Simulation summary

formula	space group	system	functional	remark	result
TaNb5Ru2	I4/mmm	-	HSE06	-	lowest Γ-point phonon frequency excluding acoustic modes (imaginary reported as negative) 128.7 cm-1
orthorhombic Al₂CaTe₂Se₂	Pnc2	-	LDA	-	average electron effective mass 0.42 m_e
hexagonal NaCs₂P	P6₃/mmc	-	GGA-PBEsol	-	elastic stiffness c33 5.35 GPa; elastic stiffness c44 9.72 GPa; maximum phonon frequency at Γ (simulation cell) 180.1 cm-1; isotropic Poisson ratio (VRH) 0.226; polycrystalline longitudinal elastic wave velocity v_l 2.164 km/s; transverse acoustic velocity v_T in polycrystalline form 1.287 km/s
tetragonal WFr₂OCl₅	I4mm	(001) biaxial strain, ε = +2%	HSE06	-	atomic volume 34 A^3/atom
tetragonal CuGdOSe	P4/nmm	-	GGA-PBEsol	-	atomic volume 16 A^3/atom
cubic ReBa₂KO₆	Fm3̄m	-	HSE06	-	calculated minimum vertical band gap 3.214 eV
monoclinic MnTi₇Ge₄	C2/m	(001) in-plane biaxial strain of +1.6%, no out-of-plane cell relaxation	PET-OMAD-S (machine-learned potential)	without LO-TO splitting	highest phonon wavenumber at q = 0 (without LO–TO splitting) 355 cm-1
cubic W₄VZr	F4̄3m	-	PET-OMAD-S (machine-learned potential)	-	atomic volume 17 A^3/atom
orthorhombic Cs₂SeF₂BrCl₃	Fmm2	-	r²SCAN	-	average electron effective mass 0.84 m_e
orthorhombic SnMoTa₃P₃	Amm2	-	GGA-PBEsol	-	bulk modulus B_0 185 GPa
orthorhombic Sn₃Co₂Mn	Cmmm	(100) biaxial strain, ε = +1%	LDA	-	calculated energy gap 0.0 eV
MgZn4Se4Te	Imm2	-	LAK	-	calculated minimum vertical band gap 2.085 eV
rhombohedral Ti₂GeC	R3m	-	HSE06	-	formation energy from the elements -0.9 eV atom⁻¹
NaCaBi	F-43m	-	GGA-PBEsol	doubtful	average high-frequency dielectric constant 8.144; isotropically averaged refractive index n(λ → ∞) 2.854
triclinic NbW₄	P1̄	-	r²SCAN+SOC	-	DOS within ~0.4 eV of E_F 0.382 states/eV per atom
trigonal Zn₂CdSe₃	P3m1	at a pressure of 1.5 GPa	GW (G0W0 from r²SCAN)	-	calculated minimum vertical band gap 2.039 eV
rhombohedral YInSc₂N₄	R3̄m	-	PET-OMAD-S (machine-learned potential)	-	modulus of rigidity (Hill average) 113.7 GPa; Young's modulus (Voigt–Reuss–Hill average) 280.9 GPa; elastic stiffness c11 345.4 GPa; elastic stiffness c12 102.0 GPa; elastic stiffness c13 87.87 GPa; elastic stiffness c33 348.0 GPa
orthorhombic CuNiRhZr	Pmmm	under uniaxial strain of +1.5% in the [001] direction	HSE06	without LO-TO splitting	highest phonon wavenumber at q = 0 (without LO–TO splitting) 230 cm-1
trigonal Bi₄P₂Se₃	P3̄m1	-	rVV10	doubtful: the gap is so narrow that the bands may be crossed or inverted	calculated minimum vertical band gap 0.120 eV
cubic NaK₂As	F4̄3m	-	r²SCAN	-	calculated energy gap 1.2 eV
H	P63/mmc	at 2 GPa	r²SCAN+D3(BJ)	without LO-TO splitting	highest phonon wavenumber at q = 0 (without LO–TO splitting) 4464 cm-1
tetragonal GaCaSrSbO₆	I4̄	-	r²SCAN+D3(BJ)	-	average high-frequency dielectric constant 3.927; isotropically averaged refractive index n(λ → ∞) 1.982; signed birefringence (n_ε − n_ω) 0.018
tetragonal WMoSr₂O₈	I4̄	-	r²SCAN	-	calculated density 5.483 g/cm^3; nearest-neighbor distance averaged over all atoms 1.919 Å; lattice parameter a 5.433 Å; length of lattice vector c 11.96 Å; average distance from W to its 4 nearest neighbors 1.795 Å; average distance from Mo to its 4 nearest neighbors 1.778 Å
La2Ni3Sn	P-6m2	on the lattice of La2Ni3Ge	HSE06	-	DOS within ~0.2 eV of E_F 0.513 states/eV per atom
cubic AlPd₇	Fm3̄m	-	EAM (force field)	-	lowest Γ-point phonon frequency excluding acoustic modes (imaginary reported as negative) 76.61 cm-1
KCdTlCl6	P312	-	LDA	doubtful: it relaxed to a cell whose proportions differ from the given one's by over 8%	elastic stiffness c13 15.44 GPa; elastic stiffness c33 20.06 GPa; elastic stiffness c44 7.91 GPa; isotropic Poisson ratio (VRH) 0.362; polycrystalline longitudinal elastic wave velocity v_l 2.854 km/s; transverse acoustic velocity v_T in polycrystalline form 1.327 km/s
cubic NiSi₂	Fm3̄m	-	GGA-PBEsol	-	bulk modulus B_0 156 GPa
MgZnO2	R3m	-	r²SCAN	-	lattice parameter a 3.229 Å; length of lattice vector c 15.72 Å; calculated density 4.271 g/cm^3; nearest-neighbor distance averaged over all atoms 1.967 Å; shortest Zn–neighbor distance in the first coordination shell 1.974 Å; longest Zn bond length in the first coordination shell 1.986 Å
RuZn3	Pmmm	-	GGA-PBEsol	-	isotropic Poisson ratio (VRH) 0.410; polycrystalline longitudinal elastic wave velocity v_l 4.464 km/s; transverse acoustic velocity v_T in polycrystalline form 1.742 km/s; θ_D^el 246.8 K
tetragonal AlB₃N₄	P4̄m2	under uniaxial strain of -1.5% in the [110] direction	PET-OMat-S (machine-learned potential)	-	κ_l,avg (300 K) 200.6 W/(m K); basal-plane (⊥ c) lattice thermal conductivity at room temperature 236.1 W/(m K); κ_L along the c axis at room temperature 129.5 W/(m K); lattice thermal conductivity (κ_xx + κ_yy + κ_zz)/3 at room temperature with one isotope per element 223.8 W/(m K)
tetragonal RhMoZrHf	P4mm	-	GGA-PBEsol	-	calculated energy gap 0.0 eV
antiperovskite InTi₃N	-	(001) biaxial strain, ε = +1%	LDA	without LO-TO splitting	highest phonon wavenumber at q = 0 (without LO–TO splitting) 648 cm-1